{"formula": "NiAl (110)/Zr-terminated CaZrO₃ (010) stack", "xc": "r²SCAN+rVV10 with HSE06 band edges", "n-type barrier height [eV]": 2.09}